First-principles data

r²SCAN+rVV10 gives NbLa2O4 (space group No. 40) a volume of 16 Å³ per atom.

r2SCAN predicts that hexagonal indium nitride (without spin polarization) has a density of 6.86 g/cm³ and a cohesive energy of 3.69 eV/atom. Experimentally, InN (P63mc) has a cohesive energy of 3.86 eV per atom (heats of formation). Experimentally, InN (wurtzite, P63mc) has a density of 6810 kg/m³ (300 K).

r2SCAN predicts that ordered In0.5Al1.5O3 (space group No. 60) has a density of 4.75 g/cm³, an energy above competing phases of 84 meV/atom and a cohesive energy of 5.88 eV/atom.

spin-polarised G0W0 from r²SCAN+U gives Li2FeVO4 (space group I-4m2) (start: r²SCAN+U) a margin from the conduction edge up to the lowest empty d level by G0W0 from r2SCAN+U of 0.00 eV.

r2SCAN predicts that Ni9Te2S4 (space group No. 150) has an energy of formation of -0.3 eV per atom.

r2SCAN gives AlTaCu2 (space group No. 4) an energy of formation of -0.2 eV per atom.

r²SCAN+rVV10 gives the (010) surface of ZnF2 (space group Pbcn) a surface energy of 0.8 J/m².

r²SCAN+rVV10 predicts that RuBiAgO4 (space group No. 1) has a largest atomic moment of 1.16 μB, a magnetisation of 0.00 T and a size of the spin polarisation at Fermi level of 0.00 %.

r²SCAN+rVV10 gives KSb (space group No. 14) a net moment of 0.0 μB per atom.

r²SCAN+U predicts that CsCu4MgCoF18 (space group Pmmm) has a density of 3.89 g/cm³.

r2SCAN predicts that NiCs2As2 (space group No. 63) has a volume of 32 Å³ per atom.

r2SCAN predicts that Ni2CoGe2 (space group No. 57) has a largest atomic moment of 1.07 μB, a magnetisation of 0.00 T, a size of the spin polarisation at Fermi level of 0.00 % and a lead of parallel spins over the best other order of -42.4 meV per magnetic atom.